Simulation summary

hydroxylated m-HfO2(-111) with terminal and bridging OH coverages of 2.3 and 2.3 nm⁻², surface O atom (bonded to 3 Hf, and to Si of the adsorbate; 1.4 Å below the adsorbate-free surface's top heavy atom) beside the adsorbed product of the step O-SiH2(NEt2)* + H2O → O-SiH2(OH)* + HNEt2 (earlier: SiH2(NEt2)2 binds at O-H and loses NEt2 as HNEt2), surface concentration Γ = 0.76 nm⁻²; r2SCAN ΔSCF on r2SCAN+rVV10 geometries (remark: its lab check passed, but had no case like this; the product may have lower forms); O 1s binding energy (referenced to the vacuum level of the adsorbate-free surface, calibrated to one measured line) 535.69 eV; O 1s core-level shift with respect to the substrate line 0.48 eV; O 1s core-level shift excluding final-state screening, relative to the same line of the substrate 0.02 eV; final-state relaxation term in BE(O 1s) − BE(substrate O 1s) 0.46 eV